Calculated properties

- Ni7MnO8 (Fm-3m): r2SCAN+U bulk modulus B 205 GPa
- Sr5TeSe4 (R-3m): r2SCAN+rVV10 bulk modulus B 44 GPa
- sodium magnesium tungsten nitride (Na₂Mg₃W₅N₁₀) (R3m): r2SCAN meta-GGA bulk modulus B 226 GPa
- Rh-Cu-Be compound RhCu₂Be₃ (P-3m1): r2SCAN meta-GGA bulk modulus B 175 GPa